Compound	Symmetry	Case	Functional	Remark	Result
α-cristobalite SiO2 (101) with silanol number αOH = 4.9 nm⁻² (single silanols)	-	O atom (in BCl3HHfO2; bonded to B and Hf; accepting an H bond from O) of the adsorbed product of the step B-O-H* + HfCl4 → B-O-HfCl3* + HCl (earlier: BCl3 binds at O-H and loses Cl as HCl, then H2O replaces the grafted group's Cl with OH, releasing HCl (twice)), surface coverage 0.61 nm⁻²	r2SCAN ΔSCF on r2SCAN+rVV10 geometries	its lab check passed, but had no case like this; the product may have lower forms	oxygen 1s ionisation energy referred to the adsorbate-free surface's vacuum level after calibration against a single measured line 537.19 eV; O 1s binding energy shift relative to the substrate peak -0.78 eV; ΔBE_initial(O 1s) vs. substrate peak -0.39 eV; final-state term of ΔEB(O 1s) relative to the substrate peak -0.39 eV
baddeleyite-type HfO2	-	O_i center, charge +1, spin 1/2, about C1 symmetry, nucleus: Hf with 8 O at 2.08 to 2.28 Å, 2.17 Å from the atom with the most spin	r2SCAN on HSE06 geometries	-	N↑ − N↓ in the atom's Voronoi cell -0.012 electrons
ZnInGaO4	R3m	Nb_In center, ordered host, defect in charge state +2	HSE06	its small supercell probably lowers the symmetry	interatomic distance r(Nb–O) to the 6th closest O atom 2.07 Å; Nb–O stretching force constant for the 6th nearest O atom 1.9 eV/Å²
zinc blende AlN with In on 33.3% of the cation sites	-	stress-free, one quasi-random Al32In16N48 cell	HSE06 on r2SCAN+rVV10 geometries	not checked against measurements	ΔE_VBM with respect to the wurtzite phase (aligned at anion sites) 0.01 eV; CBM relative to wurtzite CBM (aligned at the anions) -0.19 eV
TaC	Fm-3m	oxygen trapped by the tantalum vacancy, O coordination: 5 Ta, host C off-site, includes vacancy creation, reference states: gaseous O2 for O, pure element for removed Ta	PBEsol on rescaled r2SCAN geometries	not checked against measurements	dissolution energy neglecting zero-point vibrations 2.69 eV; solution energy with zero-point vibrational energy (ZPVE) evaluated at the r2SCAN level 2.70 eV
BaTiO3 (bulk, tetragonal, P4mm)	-	at -3% biaxial strain in its (001) plane	PBEsol on r2SCAN+rVV10 geometries	not checked against measurements	optical permittivity normal to (001) 5.11
bare Cu(111)	-	ordered monolayer of the thiol C18H38S (R-SH → RS* + ½ H2, R = octadecyl), 5.21 molecules per nm², 2 per cell	optB88-vdW on rev-vdW-DF2 geometries	this kind of calculation missed its lab check; without the metal adatoms that real thiolates bind; such changes were mostly too negative; noisy by about 0.05 eV	Φ_coated − Φ_uncoated -1.43 eV
solid-phase PbBr2	-	chain structure, space group Pnma, 4 formula units per primitive cell	rev-vdW-DF2	this method missed its lab check on differences between like compounds; melting and decomposition are ignored; the crystal's vibrations may need more k-points; this functional's sublimation energies depend on the pseudopotentials	log10 of the vapor pressure in Pa at 25 °C -15.9; log10 of the vapor pressure in Pa at 425 °C 1.3; log10 of the vapor pressure in Pa at 475 °C 2.1; log10 of the vapor pressure in Pa at 525 °C 2.8; sublimation point at 1 Torr 750 K
6-atom Cu cluster on Si(100)-(2×1):H with one H on each dimer atom	-	most stable cluster geometry obtained, surface reaction not included	PBEsol	the same calculation in r2SCAN+rVV10 missed its lab check; rests on an intact structure that is metastable against reacting with the surface; the flat form isn't level	formation energy per atom relative to the bulk metal 1.05 eV; binding energy per atom relative to free atoms (positive = bound) 3.02 eV; E_frag (4 + 2 atoms, fragments adsorbed) 1.08 eV; E_frag (3 + 3 atoms, fragments adsorbed) 1.22 eV
amorphous Ga-Zn-O with Ga:Zn = 1:1	-	Zn atom (bonded to 4 O; 3.50 Å from the defect) at an O vacancy holding one H (charge +1; as H on metal; the missing O was bonded to 3 Ga; nearest metals Ga at 1.7 Å, Ga at 2.0 Å, Ga at 2.7 Å, Zn at 3.2 Å and Zn at 3.2 Å)	r2SCAN	not checked against measurements; a learned potential made the glass; without the cell's charged background, about 0.2 eV higher per unit of positive charge; with the core hole its sign may differ	ΔEB(Zn 1s, initial state) with respect to the pristine-film Zn average -0.05 eV; defect-induced initial-state shift in the Zn 1s binding energy of the same atom 0.00 eV
clean C54-TiSi2(001) slab	-	Co atom (in C5H5Co; bonded to 5 C, and to 2 Si and 2 Ti of the surface) of reacted CoCp(CO)2 (split into C5H5Co (on Si and Ti), CO (on Ti) and CO (on Si and Ti)), surface coverage 0.64 nm⁻²	r2SCAN ΔSCF on r2SCAN+rVV10 geometries	not checked against measurements; the thin slab distorts; the surface is metastable, as it has a lower form; other products may be lower; less sure for a transition metal in a compound	core-level Co 2p3/2 binding-energy shift (relative to Co bonded to 7 C in gaseous CoCp(CO)2, after adding the adsorbate-free surface's work function) -4.17 eV; initial-state part of the Co 2p3/2 shift (relative to Co bonded to 7 C in gaseous CoCp(CO)2, after adding the adsorbate-free surface's work function) -1.07 eV; final-state (screening) part of the Co 2p3/2 shift (relative to Co bonded to 7 C in gaseous CoCp(CO)2, after adding the adsorbate-free surface's work function) -3.10 eV
dissociation of MnOBr into MnBr and O in the gas phase	-	-	PBE0-D3(BJ)//ωB97X-D3(BJ)	not checked against measurements	0 K bond dissociation energy 3.92 eV